alpha-GeSe in Pnma, P on Se's site by r2SCAN+rVV10 with HSE06 band edges (remark: this method missed its lab check) → highest stable charge 0.00 e, lowest stable charge -1 e
Ca-substituted polar orthorhombic ZrO₂ with Ca on 3.12% of cation sites and 1.56% of the O sites vacant to compensate it, (001)-oriented film, ε = -1% (biaxial), one Zr₃₁CaO₆₃ special quasirandom structure, monodomain, x1 along the long cell axis, x3 along P referenced to fluorite by DFT-LDA (remark: not checked against measurements) → piezoelectric constant e33 -1.36 C/m², piezoelectric constant e31 -0.44 C/m², piezoelectric constant e32 -1.77 C/m², piezoelectric constant e15 -0.02 C/m², piezoelectric constant e24 0.82 C/m²
neutral Mo atom interacting with a neutral Ru atom in vacuum, ΔE = E_pair − ΣE_atom, lowest electronic state identified by scalar-relativistic ωB97M-V (remark: not checked against measurements) → interaction energy (0.7 Å apart) 896.2 eV, interaction energy (0.8 Å apart) 525.5 eV, interaction energy (0.9 Å apart) 305.4 eV, interaction energy (1 Å apart) 179.3 eV, interaction energy (1.1 Å apart) 106.1 eV, interaction energy (1.2 Å apart) 61.91 eV
shandite-type Ni₃Sn₂S₂, r2SCAN-relaxed structure by HSE06 hybrid DFT → ballistic conductance per area (across the (0001) plane) 0.367 ×10¹⁵ S/m², ballistic conductance per area (across the (10-10) plane) 0.512 ×10¹⁵ S/m², ballistic conductance per area (across the (11-20) plane) 0.509 ×10¹⁵ S/m², ballistic conductance per area (across the (10-11) plane) 0.494 ×10¹⁵ S/m²